{"compound": "Sn2CGe", "space_group": "P-4m2", "system": "neutral carbon-on-germanium antisite defect, 32-atom cell", "method": "PBE", "density of electronic states g(E) within roughly 0.4 eV on either side of the Fermi level [states/eV per atom]": 0.195}
{"compound": "Nb3Mo4 (001) surface", "space_group": "C2/m", "system": "7.1 Å film", "method": "PBE", "calculated band gap Eg [eV]": 0.0}